DFT results

## reaction Zr(CH3)Cp2Cl* + H* → ZrCp2Cl* + CH4* on Al-terminated D023-ZrAl3(110)
optB88-vdW//rev-vdW-DF2 results
remark: this method puts whole depositions too far uphill
Δ$_{r}$E for separately adsorbed species: -0.73 eV